1. one extra H2O molecule (intact or dissociated into two OH groups) in low-density a-InGaZnO$_4$ (4.75 g/cm³), at a site beside a void where it rests at charge 0 as two hydroxyls, with O bonded to Ga at 1.84 Å, In at 2.45 Å, and O bonded to Zn at 1.92 Å, In at 2.25 Å, Fermi level at the conduction band minimum, against water vapour: r²SCAN (remark: a learned potential made the glass; not checked against measurements, and a related check on crystals missed; without dispersion; one site in one model) E$_{form}$, charge state 0 -1.55 eV